Computed values

[TPSSh] cubic CsLi3Ta4Se12 (#204): calculated band gap = 0.20 eV
[PBEsol] Cs2AgAuS2 (Ama2) (remark: doubtful: the gap is so narrow that the bands may be crossed or inverted): calculated band gap = 0.06 eV
[HSE06] tetragonal Nb8Ti (#139), -3.6% equibiaxial strain in (100): calculated band gap = 0.00 eV
[PBEsol+D3(BJ)] trigonal RbK5P2 (#156): calculated band gap = 0.29 eV